Computed values

Sr$_{8}$Y$_{3}$Cu$_{8}$FeNb$_{4}$O$_{32}$ (Imm2) by r²SCAN+U => average volume per atom 12 A^3/atom
URh2Sn (Pnma) by DFT-r2SCAN => average volume per atom 19 A^3/atom